Calculated properties

r²SCAN+D3(BJ) run on InGaN2 [Cm], (010) surface, 8.4 Å film finished: conduction band minimum below the vacuum level = 4.56 eV